DFT results

When the (100) surface of LaAgCuGe2 (I-4m2) (6.4 Å film) is calculated with HSE06, the work function φ is 3.90 eV.

When a neutral K-on-Cs antisite in CsK2RhO2 (I4/mmm) (30-atom cell, from the pure elements) is calculated with r2SCAN+D3(BJ)-ATM, the energy of formation is 0.13 eV.

When an ordered In0.5Al0.5As0.5Sb0.5(11-20) slab (R3m) (slab thickness = 4.3 Å) is calculated with HISS, the electron affinity is 3.48 eV.

We ran r2SCAN+rVV10+SOC on a Sb substitutional on Mo in MoS8TiW2 (P3m1) (site fraction 1/4) and found that its energy of substitution is 5.55 eV.

We ran r²SCAN on As substituting for Sn in Pt2Zn3Sn2 (P63/mmc) (1 in 12) and found that its lattice constant a is 4.329 angstrom, its c lattice constant is 15.55 angstrom, its doped-site bond distance d_avg, averaged over the 7 nearest neighbours is 2.769 angstrom and its relative variation of the volume per atom is -0.612 %.

When a MgRu5Y6(001) slab (Immm) (slab thickness = 21.6 Å) is calculated with r²SCAN, the mean NN distance is 2.903 angstrom, the distance between the top and bottom atomic planes of the slab is 19.66 angstrom and the minimum atomic pair distance r_min is 2.783 angstrom.

When a nanosheet of S4SnTa (C2/m) (layer count 3) is calculated with rVV10, the energy of cleavage is 0.41 J m-2.

When a neutral Al-on-Pd antisite defect in AlHfNiPd (P-6m2) (pure-element reservoirs, 32-atom supercell) is calculated with r2SCAN+rVV10, the energy of formation is 0.73 eV.

When a nanosheet of IrNi3Se8 is calculated with r²SCAN, the lattice constant a is 7.022 angstrom and the vertical height h between the lowest and highest atoms is 2.624 angstrom.

When a neutral Br monovacancy in BrCl3CuFe (P1) (pure-element reservoirs, 24-atom supercell) is calculated with GGA-PBEsol, the energy of formation is 1.70 eV.

When a Ru substitutional on Mg in layered hexagonal MgMoN2 (site fraction 1/8) is calculated with r²SCAN, the energy of substitution is 4.95 eV.

When a neutral Cl monovacancy (site 1 of 2) in Cl6In2KLa (R3) (pure-element reservoirs, 30-atom supercell) is calculated with r2SCAN+rVV10 (remark: doubtful: it includes the strain energy of another functional's geometry), the energy of formation is 4.29 eV.